Computed values

We ran r²SCAN+U on Cs3K2NpF9 [P-3m1, trigonal] and found that its sizes of spin moments (with spin-orbit coupling, Np) is 2.45 μB and its net spin moment (with spin-orbit coupling) is 2.87 μB per formula unit.